First-principles data

Within HSE06, a neutral Sn-on-Ge antisite defect (Sn_Ge) in Ge₂N₄Sn in I4̄2d (28-atom cell, from the pure elements) is found to have a formation energy of 1.1 eV.

Within LDA, Pb₂S₃SeSn₂ in R3̄m (remark: without LO-TO splitting) is found to have a highest zone-center phonon of 233 cm-1.

Within LDA, a neutral S-on-Te antisite defect (S_Te) (site 1 of 2) in As₃STe₄Y₈ in R3̄m (32-atom cell, from the pure elements) (remark: doubtful: it includes the strain energy of another functional's geometry) is found to have a formation energy of -0.5 eV.

Within HSE06, a CoNi₅(110) slab in P4/mmm (5.2 Å film) (remark: doubtful: it includes the strain energy of another functional's geometry) is found to have a surface energy of 1.5 J/m2.